Calculated properties

With PBEsol, we obtain for randomly distributed substitutional W on Ru sites in Ru (P63/mmc, hexagonal) (3.1 defects per 100 lattice sites) a typical distance from W to the nearest W of 3.72 Å, a typical distance from W to the nearest Ru of 2.63 Å and a typical distance from Ru to the nearest Ru of 2.62 Å.